Simulation summary

| Crystal | Case | Theory | Average bond distance between Sn and the ligand's alcohol O [Å] | Average bond distance between Sn and the carboxyl O of the ligand [Å] | Mean tin–oxygen distance for inner-sphere water ligands [Å] | Number of hydrogen bonds donated to outer-sphere water molecules | Number of hydrogen bonds accepted from outer-sphere water molecules |
|---|---|---|---|---|---|---|---|
| [Sn(C6H4O7)(H2O)]²⁻(aq) | seesaw, singlet, ligand bound by 1 alcohol O and 2 carboxyl O; ligand, in any protonation state: citrate | B3LYP-D4/C-PCM with 12 explicit outer waters | 2.092 | 2.288 | 2.568 | 1 | 10 |